formula, symmetry, system, method, elastic strain energy [meV per atom], mean biaxial stress (tension positive) [GPa]
tetragonal SnGe2SiSe8, P-4, -1% equibiaxial strain in (100), r²SCAN, 1.019, -0.516